Calculated properties

TiBr3(ads) → TiBr2(ads) + Br(ads) on C54-TiSi2(131) (Si/Ti termination, a < b < c) by rev-vdW-DF2 → d(Ti–Br) at the transition state for the bond being cleaved 3.47 Å, absolute value of the transition-state imaginary frequency, frozen slab 51 cm⁻¹, net charge on the adsorbate at the saddle point (Bader partitioning) -0.46 e, ZPE correction to Ea,fwd -0.01 eV
elementary step TiBr3* → TiBr2* + Br* at the N/Ti-terminated (100) surface of TiN by rev-vdW-DF2 → d(Ti–Br) at the transition state for the bond being cleaved 3.76 Å, absolute value of the transition-state imaginary frequency, frozen slab 48 cm⁻¹, net charge on the adsorbate at the saddle point (Bader partitioning) -0.60 e, ZPE correction to Ea,fwd -0.01 eV